Simulation summary

r²SCAN run on MnCu3 in P4/mmm finished: lowest plasma frequency of any direction = 3.18 eV, highest plasma frequency of any direction = 5.88 eV, plasma frequency along a = 5.88 eV, plasma frequency along b = 5.88 eV, plasma frequency along c = 3.18 eV, root-mean-square Fermi velocity = 5.85 10⁵ m/s
the Boltzmann equation for a metal (r2SCAN, scaled by Ziman's formula, with PBEsol's spin-orbit correction) run on Hf3C2Te in P63/mmc, spin-orbit: if heavy finished: phonon-limited resistivity at 77 K by Ziman's formula in r2SCAN, with any correction for spin-orbit coupling = 2.75 μΩ cm
r²SCAN run on BaOs2Si2 in Fddd finished: bulk modulus = 131 GPa
r²SCAN run on Nb4C3O2 in R-3m finished: bulk modulus = 120 GPa
r2SCAN+rVV10 run on KAl3SnP4(11-22) surface in P3m1 (remark: may be polar) finished: surface energy = 1.02 J/m2
r2SCAN, from the elastic constants run on TaC in P63/mmc finished: longitudinal sound speed of a polycrystal = 6.63 km/s, shear sound speed of a polycrystal = 3.92 km/s, Debye temperature from the elastic constants = 580 K [measured: TaC (Fm-3m): Debye temperature 573 K (from elastic constants, per gram-atom of alloy)]
HSE run on ZnCo3S4 in I-42m, temperature: 300 finished: share of the heat-carrying phonons' scattering that is by four-phonon collisions at 300 K by the Boltzmann equation in HSE06 = 17.1 %, free path beyond which half of the heat is carried at 300 K by the Boltzmann equation in HSE06 = 489.0 nm
r2SCAN+U run on Ba2MgMoO6 in Fm-3m finished: formation energy = -2.87 eV/atom
r²SCAN run on PbLa2S4(211) surface in I-42d finished: surface energy = 0.62 J/m2
Meep, on r2SCAN run on Ca9In3O2 in P-3m1 finished: wire-grid extinction ratio at 365 nm = 14.0 dB, wire-grid transmittance at 365 nm = 59 %
r2SCAN+rVV10 run on Ag2Al2Te3S in C2 finished: volume = 27.6 Å³/atom
r2SCAN, with independent particles run on Rh13Ag3In14 in P-3m1, gap: HSE06, wavelength: 193, period: 100, width: 30, height: 150 finished: film's refractive index n at 193 nm = 2.29, film's extinction coefficient k at 193 nm = 1.91
r²SCAN run on HfZrCu in C2/m, (40-1) surface finished: work function = 3.82 eV
AMSET without the carriers' screening of phonons (r2SCAN's bands fitted to HSE06's, with spin-orbit coupling) run on WMoO6 in Pc, temperature: 900, bands: hse06, carriers: electrons, doping: 19 finished: mobility of electrons at 900 K by AMSET = 4 cm²/(V s), mobility of electrons at 900 K by AMSET along the second-best axis = 4 cm²/(V s), share of polar phonons in the pure crystal's scattering of electrons at 900 K = 92 %, rate at which polar phonons scatter electrons in the pure crystal at 900 K = 423.9 per ps, mobility with 10¹⁹ electrons per cm³ at 900 K by AMSET = 3 cm²/(V s), conductivity with 10¹⁹ electrons per cm³ at 900 K by AMSET = 6 S/cm
r2SCAN+rVV10 run on TiP2O7 in Pc, (010) surface finished: surface energy = 0.74 J/m2
r²SCAN run on Zr2BSe in R-3m finished: density = 6.41 g/cm³, energy above competing phases = 44 meV/atom, cohesive energy = 6.23 eV/atom, states at Fermi level = 0.32 per eV per atom